compound; space group; theory; remark; result
RhGa3P2; #36; r²SCAN+rVV10; -; volume 16 Å3/atom
ScZr8Co9Ni3Sn9; #157; DFT-PBEsol; the magnetic order is undecided; net magnetic moment μ 0.1 μB/atom
(10-11)-oriented D019 WCo3 surface; #194; DFT-r2SCAN; -; E_vac − EF 4.7 eV
Mn2IrO6; #113; r²SCAN+U; -; net magnetic moment μ 0.0 μB/atom